adsorbed AlH(CH2CHCH2) on Al-terminated Ni2Al3(10-11) by RPBE//rev-vdW-DF2 (remark: the same calculation in rev-vdW-DF2 missed its lab check) -> formation energy (against Al(s), CH4(g) and H2(g)) 2.59 eV
adsorbed CH2CHCC on Si/Ti-terminated Ti5Si3(0001) by r2SCAN+rVV10//rev-vdW-DF2 (remark: the same calculation in rev-vdW-DF2 missed its lab check; run without spin, with rev-vdW-DF2's change with spin added; the program warned about an electronic state) -> formation energy (against CH4(g) and H2(g)) 3.66 eV